Calculated properties

Within PET-OMat-S (machine-learned potential), the (100) surface of Ni2Al5 (space group C2/m) (13.3 Å film) is found to have an E$_{surf}$ of 1.1 J/m². Within LDA, a neutral O vacancy (site 2 of 3) in Ta2O5 (space group Cmmm) (under -1% of biaxial strain in the (001) plane, 28-atom cell, Ta-rich) (remark: doubtful: it includes the strain energy of another functional's geometry) is found to have a defect formation energy of 2.1 eV. Al$_4$AsPBi$_2$ (space group Pm) was studied in PET-MAD-S 1.6 (machine-learned potential), where its energy relative to the composition-weighted average of Al$_2$AsBi and Al$_2$PBi in their R3m forms equals 1.614 meV/atom. Within RPBE, a neutral Sn-on-Si antisite (site 2 of 2) in Sn3GeSi2N8 (space group Pm) (28-atom cell, from the pure elements) (remark: doubtful: it includes the strain energy of another functional's geometry) is found to have a defect formation energy of 3.7 eV. A (001)-oriented surface of fcc cobalt (3.5 Å film) was studied in revPBE (remark: doubtful: it includes the strain energy of another functional's geometry), where its E$_{surf}$ equals 2.7 J/m². Measurements on Co (Fm-3m) find a mean surface energy of 2.282 J/m² (high temperature, near melting point). Within PBE, a sheet of NbBiC$_2$ (space group R3m) (1 layer) (remark: doubtful) is found to have an electron affinity χ of 4.9 eV. Within r2SCAN, Au$_{\mathrm{Zn}}$ in ZnMg$_2$O$_3$ (space group P2/m) (1 in 8) is found to have a total spin moment m$_s$ of the cell of 1 μ_B and a max. atomic spin moment m$_s$ of 0.447 μ_B. Within PBE, Al$_3$Y$_2$LaO$_9$ (space group P-3m1) is found to have a mass per unit volume of 5.694 g cm⁻³, a mean nearest-neighbour distance of 2.011 Å, an a of 5.301 Å, a unit cell dimension c of 6.491 Å, an average nearest-neighbor distance around La (CN = 12) of 2.671 Å and an average nearest-neighbor distance around Y (CN = 12) of 2.640 Å.